Simulation summary

r2SCAN run on rhombohedral TlCoB₂O₆ [R-3], neutral O vacancy defect (VO), cell size N_atoms = 30 finished: avg. 1NN radial relaxation around the defect (+ outward, − inward) = 0.744 Å, maximum atomic displacement in the host lattice = 0.887 Å
r2SCAN run on tetragonal TiAlN [I-4m2], neutral Ti vacancy defect (VTi), cell size N_atoms = 30 finished: avg. 1NN radial relaxation around the defect (+ outward, − inward) = 0.041 Å, maximum atomic displacement in the host lattice = 0.176 Å
r2SCAN run on Mg2Zn3S4Se [Cm], neutral Zn vacancy (next to 3 S and 1 Se), 30-atom cell finished: avg. 1NN radial relaxation around the defect (+ outward, − inward) = -0.071 Å, maximum atomic displacement in the host lattice = 0.243 Å
HSE06 run on rhombohedral yttrium scandate (YScO₃) [R3], neutral O vacancy defect (VO) (site 1 of 2), cell size N_atoms = 30 finished: avg. 1NN radial relaxation around the defect (+ outward, − inward) = 0.036 Å, maximum atomic displacement in the host lattice = 0.072 Å
r2SCAN run on cubic Zr₆RhSn [Pm-3], neutral Rh vacancy defect (VRh), cell size N_atoms = 32 finished: avg. 1NN radial relaxation around the defect (+ outward, − inward) = 0.104 Å, maximum atomic displacement in the host lattice = 0.112 Å
r2SCAN run on trigonal Pd₇Cu₂ [P-31m], neutral Cu vacancy defect (VCu), cell size N_atoms = 27 finished: avg. 1NN radial relaxation around the defect (+ outward, − inward) = -0.011 Å, maximum atomic displacement in the host lattice = 0.024 Å
r2SCAN run on tetragonal La₂Rh₃GaSi₄ [P-4m2], neutral Si vacancy defect (VSi) (site 2 of 3), cell size N_atoms = 30 finished: avg. 1NN radial relaxation around the defect (+ outward, − inward) = -0.113 Å, maximum atomic displacement in the host lattice = 0.114 Å
r2SCAN run on ScVO3 [Pnma], neutral V vacancy, 40-atom cell finished: avg. 1NN radial relaxation around the defect (+ outward, − inward) = 0.152 Å, maximum atomic displacement in the host lattice = 0.248 Å
r2SCAN run on tetragonal La₂Pt₃GaSi₄ [P-4m2], neutral Si vacancy defect (VSi) (site 2 of 3), cell size N_atoms = 30 finished: avg. 1NN radial relaxation around the defect (+ outward, − inward) = 0.021 Å, maximum atomic displacement in the host lattice = 0.050 Å
r2SCAN run on orthorhombic InGa₆P₂As₅ [Imm2], neutral P on the As site (PAs) (site 1 of 5), cell size N_atoms = 28 finished: avg. 1NN radial relaxation around the defect (+ outward, − inward) = -0.058 Å, maximum atomic displacement in the host lattice = 0.062 Å
r2SCAN run on orthorhombic Ca₅Sn₃H [Fmmm], neutral H vacancy defect (VH), cell size N_atoms = 36 finished: avg. 1NN radial relaxation around the defect (+ outward, − inward) = 0.229 Å, maximum atomic displacement in the host lattice = 0.232 Å
r2SCAN+D3(BJ) run on monoclinic ZrSn₃S₇Se [Pm], neutral S vacancy defect (VS) (site 3 of 7), cell size N_atoms = 36 finished: avg. 1NN radial relaxation around the defect (+ outward, − inward) = 0.137 Å, maximum atomic displacement in the host lattice = 0.404 Å
HSE06 run on monoclinic Cd₄HgZnTe₆ [Cm], neutral Zn on the Te site (ZnTe) (site 5 of 6), cell size N_atoms = 36 finished: avg. 1NN radial relaxation around the defect (+ outward, − inward) = -0.032 Å, maximum atomic displacement in the host lattice = 1.161 Å
r2SCAN run on SrRh6GeAs3 [P-6m2], neutral Rh vacancy (12-fold site), 33-atom cell finished: avg. 1NN radial relaxation around the defect (+ outward, − inward) = -0.020 Å, maximum atomic displacement in the host lattice = 0.091 Å
r2SCAN run on Y4CNO2 [I4/mmm], neutral N-on-C antisite, 32-atom cell finished: avg. 1NN radial relaxation around the defect (+ outward, − inward) = 0.005 Å, maximum atomic displacement in the host lattice = 0.030 Å
r2SCAN run on trigonal PbSi₅Ge₆ [P3m1], neutral Pb on the Si site (PbSi) (site 4 of 5), cell size N_atoms = 36 (remark: doubtful: the cell's symmetry or starting geometry may have kept it from a lower structure) finished: avg. 1NN radial relaxation around the defect (+ outward, − inward) = 0.233 Å, maximum atomic displacement in the host lattice = 0.274 Å
r2SCAN run on rhombohedral Nb₃Mo₃PtAl [R3], neutral Mo on the Nb site (MoNb), cell size N_atoms = 32 finished: avg. 1NN radial relaxation around the defect (+ outward, − inward) = -0.018 Å, maximum atomic displacement in the host lattice = 0.046 Å
r2SCAN run on orthorhombic In₂Al₃As₃Sb₂ [Imm2], neutral Sb vacancy defect (VSb) (next to 4 In), cell size N_atoms = 50 finished: avg. 1NN radial relaxation around the defect (+ outward, − inward) = -0.480 Å, maximum atomic displacement in the host lattice = 0.609 Å
r2SCAN run on triclinic Ga₃AlAsSb₃ [P1], neutral Sb vacancy defect (VSb) (site 2 of 3), cell size N_atoms = 32 finished: avg. 1NN radial relaxation around the defect (+ outward, − inward) = -0.324 Å, maximum atomic displacement in the host lattice = 0.967 Å
r2SCAN run on tetragonal Ag₅Cu [P4/mmm], neutral Cu vacancy defect (VCu), cell size N_atoms = 24 finished: avg. 1NN radial relaxation around the defect (+ outward, − inward) = -0.037 Å, maximum atomic displacement in the host lattice = 0.059 Å
r2SCAN run on rhombohedral Ca₂Rh₃P [R-3m], neutral Rh on the Ca site (RhCa), cell size N_atoms = 24 finished: avg. 1NN radial relaxation around the defect (+ outward, − inward) = -0.086 Å, maximum atomic displacement in the host lattice = 0.183 Å
r2SCAN run on orthorhombic BeCd₄Te₅ [Imm2], neutral Te vacancy defect (VTe) (next to 1 Be), cell size N_atoms = 30 (remark: doubtful: the result may have an error that comes from the set-up or the analysis) finished: avg. 1NN radial relaxation around the defect (+ outward, − inward) = 0.629 Å
r2SCAN run on cubic HfZrMoZn [F-43m], neutral Mo vacancy defect (VMo), cell size N_atoms = 32 finished: avg. 1NN radial relaxation around the defect (+ outward, − inward) = -0.042 Å, maximum atomic displacement in the host lattice = 0.061 Å
r2SCAN run on tetragonal Rh₄Pt [I4/m], neutral Rh vacancy defect (VRh), cell size N_atoms = 30 finished: avg. 1NN radial relaxation around the defect (+ outward, − inward) = -0.036 Å, maximum atomic displacement in the host lattice = 0.076 Å
r2SCAN+D3(BJ) run on trigonal ZrSn₄S₄Se₆ [P3m1], neutral Se vacancy defect (VSe) (site 5 of 6), cell size N_atoms = 45 finished: avg. 1NN radial relaxation around the defect (+ outward, − inward) = 0.364 Å, maximum atomic displacement in the host lattice = 0.384 Å
r2SCAN run on rhombohedral Mg₂HfSnO₆ [R3], neutral Mg vacancy defect (VMg) (site 1 of 2), cell size N_atoms = 40 finished: avg. 1NN radial relaxation around the defect (+ outward, − inward) = 0.192 Å, maximum atomic displacement in the host lattice = 0.277 Å
r2SCAN run on Sn5Ge4Si [Cm], neutral Sn vacancy (site 1 of 5), 30-atom cell finished: avg. 1NN radial relaxation around the defect (+ outward, − inward) = -0.411 Å, maximum atomic displacement in the host lattice = 0.626 Å
r2SCAN run on cubic NbCr [Pm-3m], neutral Cr vacancy defect (VCr), cell size N_atoms = 32 finished: avg. 1NN radial relaxation around the defect (+ outward, − inward) = -0.056 Å, maximum atomic displacement in the host lattice = 0.056 Å
HSE06 run on monoclinic Ag₃In₂GaSe₆ [C2], neutral Se vacancy defect (VSe) (site 3 of 6), cell size N_atoms = 24 finished: avg. 1NN radial relaxation around the defect (+ outward, − inward) = 0.175 Å, maximum atomic displacement in the host lattice = 0.926 Å
rVV10 run on orthorhombic Pb₄S₃Se [Pmm2], neutral S vacancy defect (VS) (site 1 of 2), cell size N_atoms = 32 finished: avg. 1NN radial relaxation around the defect (+ outward, − inward) = -0.073 Å, maximum atomic displacement in the host lattice = 0.350 Å
r2SCAN run on triclinic Hf₃Zr₃CN₃ [P1], neutral Hf vacancy defect (VHf) (site 3 of 3), cell size N_atoms = 30 finished: avg. 1NN radial relaxation around the defect (+ outward, − inward) = 0.111 Å, maximum atomic displacement in the host lattice = 0.125 Å
r2SCAN run on trigonal TaNbCN [P3m1], neutral C vacancy defect (VC) (site 3 of 3), cell size N_atoms = 48 finished: avg. 1NN radial relaxation around the defect (+ outward, − inward) = 0.023 Å, maximum atomic displacement in the host lattice = 0.076 Å